First-principles data

Calculations on an O atom (bonded to 2 Ga and 1 Zn; 2.82 Å from the defect) at an O vacancy (charge 0; the missing O was bonded to 1 In and 2 Zn; nearest metals In at 2.0 Å, Zn at 2.2 Å, Zn at 2.6 Å, Ga at 3.1 Å and Ga at 3.3 Å) in underdense amorphous InGaZnO₄ of density 4.75 g/cm³ with r2SCAN (remark: such values missed their lab check; a learned potential made the glass; includes a lasting rearrangement of the glass) yield an electric quadrupole coupling constant C_Q of the O-17 nucleus of 4.45 MHz and a η_Q of 0.31.